Computed values

Calculations on the (211) surface of SrLa2Y2Al2SiO12 in I41/acd with r²SCAN yield a surface energy per unit area of 1.58 J m-2.